{"compound": "CsC4Bi2Se", "space_group": "#10", "method": "r2SCAN", "magnetic moment [μB/atom]": 0.0}
{"compound": "Hf3TeSe", "space_group": "#107", "method": "PBEsol", "magnetic moment [μB/atom]": 0.0}
{"compound": "NiRhPb3", "space_group": "#62", "method": "r2SCAN", "magnetic moment [μB/atom]": 0.0}
{"compound": "monoclinic manganese metagermanate", "method": "HSE06", "magnetic moment [μB/atom]": 0.0}
{"compound": "Na2La14Ge7Te8", "space_group": "C2/m", "method": "r2SCAN", "magnetic moment [μB/atom]": 0.0}
{"compound": "LaPd15Bi4", "space_group": "P4/mmm", "method": "r2SCAN", "magnetic moment [μB/atom]": 0.0}
{"compound": "Ca7Zn8Os(CO3)16", "space_group": "#148", "method": "r2SCAN", "magnetic moment [μB/atom]": 0.0}
{"compound": "Ca6Sn13Te20", "space_group": "#123", "method": "r2SCAN+rVV10", "magnetic moment [μB/atom]": 0.0}
{"compound": "Li3Sb(OH)6Cl2", "space_group": "R-3m", "method": "r2SCAN+rVV10", "magnetic moment [μB/atom]": 0.0}
{"compound": "AlZr3Si2Se3", "space_group": "#25", "method": "r2SCAN", "magnetic moment [μB/atom]": 0.0}
{"compound": "ordered PbZr0.4Ti0.6O3", "space_group": "#25", "method": "r2SCAN", "magnetic moment [μB/atom]": 0.0}
{"compound": "Cs3Rb12Ga(BF4)Br9Cl6", "space_group": "#160", "method": "r2SCAN+rVV10", "magnetic moment [μB/atom]": 0.0}
{"compound": "LiWIn26P26", "space_group": "#8", "method": "r2SCAN", "magnetic moment [μB/atom]": 0.0}
{"compound": "NaZr2TaC2S2", "space_group": "R-3m", "method": "r2SCAN", "magnetic moment [μB/atom]": 0.0}
{"compound": "Pd2GaSn3", "space_group": "I-42d", "method": "r2SCAN", "magnetic moment [μB/atom]": 0.0}
{"compound": "ordered Ba1.5Sr1.5BeO4", "space_group": "#174", "method": "r2SCAN", "magnetic moment [μB/atom]": 0.0}
{"compound": "SrMg2N2", "space_group": "#194", "method": "HSE06", "magnetic moment [μB/atom]": 0.0}
{"compound": "Al5C3N", "space_group": "#186", "method": "r2SCAN", "magnetic moment [μB/atom]": 0.0}
{"compound": "La2GaOBrF", "space_group": "Cmcm", "method": "r2SCAN+rVV10", "remark": "the magnetic order is undecided", "magnetic moment [μB/atom]": 0.0}
{"compound": "V3B7", "space_group": "#12", "method": "r2SCAN", "magnetic moment [μB/atom]": 0.0}
{"compound": "CoPt4", "space_group": "#139", "method": "PBEsol", "magnetic moment [μB/atom]": 0.0}
{"compound": "Cu2NiAl", "space_group": "#99", "method": "r2SCAN", "magnetic moment [μB/atom]": 0.0}
{"compound": "MnZn15Ge16As24P8", "space_group": "P1", "method": "HSEsol", "remark": "the magnetic order is undecided", "magnetic moment [μB/atom]": 0.1}
{"compound": "orthorhombic silicon disulfide", "method": "r2SCAN+D4", "magnetic moment [μB/atom]": 0.0}
{"compound": "Al2SbO5F", "space_group": "#62", "method": "r2SCAN", "magnetic moment [μB/atom]": 0.0}
{"compound": "Al4As6O21", "space_group": "#190", "method": "r2SCAN", "magnetic moment [μB/atom]": 0.0}
{"compound": "LiZnAlS3", "space_group": "#4", "method": "r2SCAN", "magnetic moment [μB/atom]": 0.0}
{"compound": "Ir4GeAs3", "space_group": "#6", "method": "r2SCAN", "magnetic moment [μB/atom]": 0.0}
{"compound": "La9C48O8", "space_group": "#164", "method": "r2SCAN+rVV10", "magnetic moment [μB/atom]": 0.0}
{"compound": "Bi2CoIrSe2", "space_group": "#19", "method": "r2SCAN+rVV10", "magnetic moment [μB/atom]": 0.0}
{"compound": "AgGePH3Br3", "space_group": "#7", "method": "HSE06", "magnetic moment [μB/atom]": 0.0}
{"compound": "Rb11Hg(COS)(OCN)11", "space_group": "#1", "method": "r2SCANh", "magnetic moment [μB/atom]": 0.0}